Simulation summary

According to HSEsol, a neutral Ca vacancy in CaSO4 [Pmn21] (24-atom cell) has a computed widest band gap in the vicinity of the Fermi level of 6.665 eV, a computed E_gap (HOMO-LUMO) of 0.000 eV, a total magnetization of the cell of 2 Bohr magnetons and a maximum site-projected spin moment of 0.360 Bohr magnetons. According to PBE, the (11-20) surface of Ca2P [R-3m] (14.6 Å film) has a work function φ of 2.94 eV. At the AM05 level, HfTaNbN3 [P21/m] shows a density of electronic states g(E) within roughly 0.4 eV on either side of the Fermi level of 0.303 states/eV per atom. At the PBEsol+D3 level, Ga2NAs (11-20) [R3m] (5.4 Å thin film) shows an EA of 4.60 eV. At the PBE level, MoW (010) [Cmmm] (11.2 Å thin film) shows a computed electronic band gap of 0.00 eV. At the PBE+D3(BJ) level, CuBa2O3 (001) [Immm] (13.0 Å thin film) (remark: doubtful: it includes the strain energy of another functional's geometry) shows an E_surf of 0.62 J/m^2. At the r2SCAN level, a 2D sheet of MnP2SnSe6 shows a magnetic moment per atom of 0.50 μ_B/atom. According to PBE, AlInPAs (11-20) [R3m] (12.4 Å thin film) has an E_surf of 0.52 J/m^2. According to PBE, NbTaAsP (100) [Imm2] (6.7 Å thin film) has a work function φ of 4.69 eV. According to r2SCAN, Na3Cl2Br [I4/mmm] has an enthalpy of formation of -2.02 eV atom⁻¹. According to PBEsol, zinc blende GaSb has a cell volume per atom of 28.5 Å³ per atom. At the LDA level, Cu3AgO2 [Cmce] shows a harmonic mean of the directional hole effective masses of 0.300 m0. According to LDA, the (010) surface of CaMgSi [Pnma] (8.8 Å film) (remark: doubtful: it includes the strain energy of another functional's geometry) has an E_surf of 1.11 J/m^2. According to PBEsol, AlLuO3 [R-3c] (remark: doubtful) has a c-axis lattice parameter of 12.44 Å and a mean bond length at the Lu site for 3-fold coordination of 2.150 Å. According to r2SCAN, the (001) surface of ε-FeSi [P213] (6.6 Å film) has an average nearest-neighbor distance of 2.305 Å, a distance between the top and bottom atomic planes of the slab of 5.412 Å and a shortest interatomic distance of 2.269 Å. At the PBE level, PtCeSi2 (001) [Cmcm] (4.2 Å thin film) (remark: doubtful) shows a density of electronic states g(E) within roughly 0.2 eV on either side of the Fermi level of 2.062 states/eV per atom. At the PET-MAD-S 1.6 (machine-learned potential) level, the (100) surface of FeB-type HfSi [Pnma] (10.2 Å film) shows an E_surf of 2.75 J/m^2. At the LDA level, NiCoFe2 [P4/mmm] shows an isotropic aggregate VP of 6.348 km s⁻¹, an aggregate shear-wave velocity VS of 3.568 km s⁻¹ and a Debye temperature (elastic) of 548.1 K. According to PBE, ScGaO3 (100) [C2/m] (6.3 Å thin film) has an E_surf of 0.47 J/m^2. At the PBE level, a neutral Te vacancy (site 2 of 3) in a sheet of Bi2Sb2S3Te3 (20-atom cell) shows a vertical height h between the lowest and highest atoms of 7.429 Å, a mean radial shift ⟨Δr⟩ of the defect's first neighbours (negative if inward) of -0.093 Å and a largest displacement magnitude among host-lattice atoms of 0.420 Å. At the PET-MAD-S 1.6 (machine-learned potential) level, PbSrTl2I6 [C2/m] shows a compression modulus of 16 GPa. At the r2SCAN level, Ir3WO8 [R-3] shows a density of electronic states g(E) within roughly 0.4 eV on either side of the Fermi level of 0.296 states/eV per atom. At the HSE06 level, Mg2PBr [R3m] shows a computed widest band gap in the vicinity of the Fermi level of 1.190 eV and a computed E_gap (HOMO-LUMO) of 1.190 eV. At the PBE level, TaAsP (100) [C2/m] (15.9 Å thin film) shows a work function φ of 4.82 eV. According to PBE, BaSeS [Cc] has a shortest interatomic distance of 2.293 Å. At the PET-OMAD-S (machine-learned potential) level, NbTa3P4 [C2] shows a Hill shear modulus of 105.2 GPa, an isotropic Young's modulus in the Voigt–Reuss–Hill (VRH) scheme of 267.6 GPa, a maximum phonon frequency at Γ (simulation cell) of 401.7 1/cm and a mixing enthalpy with respect to I41md NbP and I41md TaP of -1.883 meV/atom. According to PBEsol+D3(BJ), a 2D sheet of Sn2SSe2Te [Pm] (2L) has a computed electronic band gap of 0.00 eV. According to PBEsol, MoTiGe2Si2 (100) [C2] (6.3 Å thin film) has a density of electronic states g(E) within roughly 0.2 eV on either side of the Fermi level of 0.697 states/eV per atom. At the PBEsol level, SnGeSi4O12 [C2] shows a mean bond length at the Ge site for 4-fold coordination of 1.741 Å and a mean bond length at the Sn site for 4-fold coordination of 1.939 Å. At the PBE level, InGa2AlSb4 [Cm] shows a cell volume per atom of 31.6 Å³ per atom. According to mBJ, a Sb_{Ge} center (site 1 of 2) in GeSi2N4 [Pm] (1/4 substitution) has a total magnetization of the cell of 1 Bohr magnetons and a maximum site-projected spin moment of 0.207 Bohr magnetons. According to WC, VTiSrBaO6 [Pmmm] has an enthalpy of formation of -3.19 eV atom⁻¹.